Computed values

DFT-PBEsol predicts that EuZnSi (Immm, orthorhombic) (+0.8% (100) biaxial strain) has a longest distance from Eu to its first shell of neighbours of 3.200 Å.